Simulation summary

Compound & Space group & Functional & Result \\
\hline
Ti₂Mo₄Ga₃C₃ & C2/c & DFT-r2SCAN & electrons per atom (filled shells, Ti 3d) 2.9; band centre from the Fermi level (filled shells, Ti 3d) -2.80 eV; electrons per atom (filled shells, Mo 4d) 5.1; band centre from the Fermi level (filled shells, Mo 4d) -3.51 eV; electrons per atom (filled shells, Ga 4s) 1.1; band centre from the Fermi level (filled shells, Ga 4s) -6.69 eV \\
Na₂TlGdI₆ & C2 & r2SCAN+rVV10 & electrons per atom (filled shells, Tl 6s) 2.0; band centre from the valence band top (filled shells, Tl 6s) -3.66 eV; electrons per atom (filled shells, Tl 6p) 0.9; electrons per atom (filled shells, Gd 5d) 1.8; electrons per atom (filled shells, Gd 4f) 7.1; band centre from the valence band top (filled shells, Gd 4f) -4.64 eV \\
Pd6AuSn & C2/m & DFT-r2SCAN & electrons per atom (filled shells, Sn 5p) 2.4; band centre from the Fermi level (filled shells, Sn 5p) -4.11 eV \\
LaCuSiN & P4/nmm & DFT-r2SCAN & electrons per atom (filled shells, Si 3p) 2.6; band centre from the Fermi level (filled shells, Si 3p) -3.74 eV; electrons per atom (filled shells, N 2p) 4.1; band centre from the Fermi level (filled shells, N 2p) -3.76 eV \\
Y2Rh5B2Sb & P4/mbm & DFT-r2SCAN & electrons per atom (filled shells, Sb 5s) 1.5; band centre from the Fermi level (filled shells, Sb 5s) -10.80 eV; electrons per atom (filled shells, Sb 5p) 3.3; band centre from the Fermi level (filled shells, Sb 5p) -4.68 eV \\
RbTl2UBr8 & P2/m & r2SCAN+rVV10 & electrons per atom (filled shells, Rb 4p) 6.0; band centre from the valence band top (filled shells, Rb 4p) -9.91 eV; electrons per atom (filled shells, Tl 6s) 1.9; band centre from the valence band top (filled shells, Tl 6s) -3.55 eV; electrons per atom (filled shells, Tl 6p) 0.8; electrons per atom (filled shells, U 6d) 2.5 \\
K₂SrMnBr₆ & P2₁/c & r2SCAN+U+rVV10 & electrons per atom (filled shells, K 3p) 6.0; band centre from the valence band top (filled shells, K 3p) -12.02 eV; electrons per atom (filled shells, Mn 3d) 5.2; band centre from the valence band top (filled shells, Mn 3d) -2.94 eV; electrons per atom (filled shells, Br 4p) 5.7; band centre from the valence band top (filled shells, Br 4p) -1.36 eV \\
Nb6RuZn & I4/mmm & DFT-r2SCAN & electrons per atom (filled shells, Nb 4d) 4.3; band centre from the Fermi level (filled shells, Nb 4d) -1.95 eV; electrons per atom (filled shells, Ru 4d) 7.3; band centre from the Fermi level (filled shells, Ru 4d) -2.66 eV; electrons per atom (filled shells, Zn 3d) 9.9; band centre from the Fermi level (filled shells, Zn 3d) -7.31 eV \\
K2CaMgBr6 & P21/c & r2SCAN+rVV10 & electrons per atom (filled shells, K 3p) 6.0; band centre from the valence band top (filled shells, K 3p) -11.53 eV; electrons per atom (filled shells, Br 4p) 5.8; band centre from the valence band top (filled shells, Br 4p) -0.98 eV \\
NdPtSb & P63mc & DFT-r2SCAN & electrons per atom (filled shells, Nd 5d) 2.1; band centre from the Fermi level (filled shells, Nd 5d) -3.00 eV; electrons per atom (filled shells, Pt 5d) 9.1; band centre from the Fermi level (filled shells, Pt 5d) -3.61 eV; electrons per atom (filled shells, Sb 5s) 1.5; band centre from the Fermi level (filled shells, Sb 5s) -10.39 eV \\
C₇H₅BrO₃ & P-1 & r2SCAN+rVV10 & electrons per atom (filled shells, C 2p) 2.6; band centre from the valence band top (filled shells, C 2p) -5.17 eV; electrons per atom (filled shells, H 1s) 0.5; band centre from the valence band top (filled shells, H 1s) -6.57 eV; electrons per atom (filled shells, O 2p) 4.6; band centre from the valence band top (filled shells, O 2p) -4.75 eV \\
C₆H₁₄N₂O₂Si & P-1 & r2SCAN+rVV10 & electrons per atom (filled shells, C 2p) 2.9; band centre from the valence band top (filled shells, C 2p) -4.27 eV; electrons per atom (filled shells, O 2p) 4.6; band centre from the valence band top (filled shells, O 2p) -3.67 eV \\
BaRh₂Cu₃ & Cmcm & DFT-r2SCAN & electrons per atom (filled shells, Ba 5p) 6.0; band centre from the Fermi level (filled shells, Ba 5p) -13.51 eV; electrons per atom (filled shells, Rh 4d) 8.5; band centre from the Fermi level (filled shells, Rh 4d) -2.39 eV; electrons per atom (filled shells, Cu 3d) 9.8; band centre from the Fermi level (filled shells, Cu 3d) -2.75 eV \\
Cu15Ge4 & I-43d & DFT-r2SCAN & electrons per atom (filled shells, Cu 3d) 9.8; band centre from the Fermi level (filled shells, Cu 3d) -3.35 eV; electrons per atom (filled shells, Ge 4s) 1.5; band centre from the Fermi level (filled shells, Ge 4s) -9.62 eV; electrons per atom (filled shells, Ge 4p) 3.6; band centre from the Fermi level (filled shells, Ge 4p) -4.38 eV \\
Sc₄MgPdGa₂ & R-3m & DFT-r2SCAN & electrons per atom (filled shells, Ga 4p) 3.0; band centre from the Fermi level (filled shells, Ga 4p) -2.32 eV \\
LaNi4Ir & Cmmm & DFT-r2SCAN & electrons per atom (filled shells, Ir 5d) 8.1; band centre from the Fermi level (filled shells, Ir 5d) -2.83 eV \\
BaMgZnGe₂ & I-4m2 & DFT-r2SCAN & electrons per atom (filled shells, Ba 5p) 6.0; band centre from the Fermi level (filled shells, Ba 5p) -13.97 eV; electrons per atom (filled shells, Zn 3d) 10; band centre from the Fermi level (filled shells, Zn 3d) -7.69 eV; electrons per atom (filled shells, Ge 4s) 1.7; band centre from the Fermi level (filled shells, Ge 4s) -8.73 eV \\
Sc₈Ag₂In & C2/m & DFT-r2SCAN & electrons per atom (filled shells, Sc 3d) 1.9; band centre from the Fermi level (filled shells, Sc 3d) -1.03 eV; electrons per atom (filled shells, Ag 4d) 9.7; band centre from the Fermi level (filled shells, Ag 4d) -5.46 eV; electrons per atom (filled shells, In 5s) 1.3; band centre from the Fermi level (filled shells, In 5s) -5.76 eV \\
Pa2O2Cl5 & Cmmm & r2SCAN+rVV10 & electrons per atom (filled shells, Cl 3p) 5.3; band centre from the valence band top (filled shells, Cl 3p) -4.26 eV \\
KNaBeBr₄ & P2₁/m & r2SCAN+rVV10 & electrons per atom (filled shells, K 3p) 6.0; band centre from the valence band top (filled shells, K 3p) -12.13 eV; electrons per atom (filled shells, Br 4p) 5.5; band centre from the valence band top (filled shells, Br 4p) -1.40 eV \\
samsonite (Ag₄MnSb₂S₆) & - & DFT-r2SCAN & electrons per atom (filled shells, Ag 4d) 9.8; band centre from the valence band top (filled shells, Ag 4d) -3.67 eV; electrons per atom (filled shells, Mn 3d) 5.3; band centre from the valence band top (filled shells, Mn 3d) -2.73 eV; electrons per atom (filled shells, Sb 5s) 1.8; band centre from the valence band top (filled shells, Sb 5s) -8.71 eV \\
Yb₃AuO₆ & P-1 & DFT-r2SCAN & electrons per atom (filled shells, Yb 5d) 1.2; band centre from the valence band top (filled shells, Yb 5d) -3.31 eV; electrons per atom (filled shells, Yb 4f) 13.1; band centre from the valence band top (filled shells, Yb 4f) -1.57 eV; electrons per atom (filled shells, Au 5d) 8.8; band centre from the valence band top (filled shells, Au 5d) -4.37 eV \\
SrAu₂ZnGe & Imm2 & DFT-r2SCAN & electrons per atom (filled shells, Au 5d) 9.7; band centre from the Fermi level (filled shells, Au 5d) -4.79 eV; electrons per atom (filled shells, Zn 3d) 10; band centre from the Fermi level (filled shells, Zn 3d) -7.44 eV; electrons per atom (filled shells, Ge 4s) 1.7; band centre from the Fermi level (filled shells, Ge 4s) -8.75 eV \\
NiRhSb₆ & C2/m & r2SCAN+rVV10 & electrons per atom (filled shells, Ni 3d) 8.9; band centre from the Fermi level (filled shells, Ni 3d) -2.80 eV; electrons per atom (filled shells, Rh 4d) 8.4; band centre from the Fermi level (filled shells, Rh 4d) -3.38 eV; electrons per atom (filled shells, Sb 5s) 1.7; band centre from the Fermi level (filled shells, Sb 5s) -9.79 eV \\
Mg₅Ag₄Al & P4/mmm & DFT-r2SCAN & electrons per atom (filled shells, Ag 4d) 9.9; band centre from the Fermi level (filled shells, Ag 4d) -5.43 eV; electrons per atom (filled shells, Al 3p) 3.1; band centre from the Fermi level (filled shells, Al 3p) -3.04 eV \\
URh₆Si₄ & P-6m2 & DFT-r2SCAN & electrons per atom (filled shells, U 6d) 2.7; band centre from the Fermi level (filled shells, U 6d) -3.54 eV; electrons per atom (filled shells, U 5f) 2.9; band centre from the Fermi level (filled shells, U 5f) -0.99 eV; electrons per atom (filled shells, Rh 4d) 8.3; band centre from the Fermi level (filled shells, Rh 4d) -3.24 eV \\
Cs₃As₅O₉ & P31m & DFT-r2SCAN & electrons per atom (filled shells, O 2p) 5.0; band centre from the valence band top (filled shells, O 2p) -2.89 eV \\
CaTa₆C₃S₆ & C2/m & DFT-r2SCAN & electrons per atom (filled shells, Ta 5d) 3.8; electrons per atom (filled shells, C 2p) 3.4; band centre from the Fermi level (filled shells, C 2p) -5.17 eV; electrons per atom (filled shells, S 3p) 4.7; band centre from the Fermi level (filled shells, S 3p) -4.23 eV \\
ScPd₂ & C2/m & DFT-r2SCAN & electrons per atom (filled shells, Sc 3d) 1.7; band centre from the Fermi level (filled shells, Sc 3d) -2.74 eV; electrons per atom (filled shells, Pd 4d) 9.3; band centre from the Fermi level (filled shells, Pd 4d) -3.31 eV \\
Ti₂Ni₂RhPtAl₂ & P-4m2 & DFT-r2SCAN & electrons per atom (filled shells, Ti 3d) 2.8; band centre from the Fermi level (filled shells, Ti 3d) -2.74 eV; electrons per atom (filled shells, Ni 3d) 8.8; band centre from the Fermi level (filled shells, Ni 3d) -2.38 eV; electrons per atom (filled shells, Rh 4d) 8.4; band centre from the Fermi level (filled shells, Rh 4d) -3.52 eV \\
Mg₈V₅O₁₆ & P1 & r2SCAN+U & electrons per atom (filled shells, V 3d) 3.1; band centre from the valence band top (filled shells, V 3d) -2.68 eV; electrons per atom (filled shells, O 2p) 5.3; band centre from the valence band top (filled shells, O 2p) -4.09 eV \\
Sc2CrSi2 & C2/m & DFT-r2SCAN & electrons per atom (filled shells, Sc 3d) 1.9; band centre from the Fermi level (filled shells, Sc 3d) -1.79 eV; electrons per atom (filled shells, Cr 3d) 5.1; band centre from the Fermi level (filled shells, Cr 3d) -2.03 eV; electrons per atom (filled shells, Si 3p) 3.2; band centre from the Fermi level (filled shells, Si 3p) -3.00 eV \\